First-principles data

Compound & Space group & System & Functional & Remark & Result \\
\hline
CdCoNiPb & #216 & keeping the CdRhNiPb lattice & r²SCAN-L & - & total magnetic moment per atom 0.38 μB per atom \\
SrZnGa2O5 & #5 & - & r²SCAN+D4 & - & volume 12.7 A^3/atom \\
LaSc2Al3N6 & P3m1 & - & PET-OMAD-S (machine-learned potential) & - & G_VRH 112.0 GPa; Young's modulus (Voigt–Reuss–Hill average) 282.7 GPa; elastic modulus C11 344.5 GPa; elastic modulus C12 131.2 GPa; elastic modulus C13 92.31 GPa; elastic modulus C33 467.2 GPa \\
NaLiAg2HfS4 & #111 & +1% (001) biaxial strain & SCAN & - & strain-induced change in total energy 1.119 meV atom⁻¹; mean biaxial stress (tension positive) 0.754 GPa \\
Sb2Ti4O11 & C2/m & - & PBEsol & doubtful & hole effective mass (harmonic mean over directions) 2.603 m_e \\
NbNiGe & P4/nmm & on the lattice of ZrNiGe & HSE06 & - & mean density of states in a window of roughly ±0.2 eV centred on EF 0.496 states/eV per atom \\
ordered Mg0.2Cd0.8O & #82 & -2.25% strain applied along the [001] axis & PBEsol+D3(BJ) & - & theoretical minimum vertical band gap 0.230 eV \\
TiZn & #65 & - & r2SCAN & - & volume 15.2 A^3/atom \\
CN & #58 & - & r2SCAN & - & volume 6.2 A^3/atom \\
Ag2Cu3Al2 & #12 & - & BEEF-vdW & - & mean density of states in a window of roughly ±0.4 eV centred on EF 0.263 states/eV per atom \\
BiSCl & P3m1 & - & PET-MAD-S 1.6+D3(BJ) (machine-learned potential) & - & wavenumber of the lowest-lying optical phonon at the Brillouin zone centre (negative if imaginary) 101.0 1/cm; lattice thermal conductivity (κxx + κyy + κzz)/3 at 300 K 2.769 W m-1 K-1; κL (⊥ c, 300 K) 3.655 W m-1 K-1; lattice thermal conductivity parallel to c (300 K) 0.998 W m-1 K-1; mean κ_lat of the monoisotopic crystal at T = 300 K 2.776 W m-1 K-1 \\
ScCdPd4 & #216 & keeping the ScCdNi4 lattice & MACE-MPA-0 (machine-learned potential) & - & wavenumber of the lowest-lying optical phonon at the Brillouin zone centre (negative if imaginary) -105.0 1/cm \\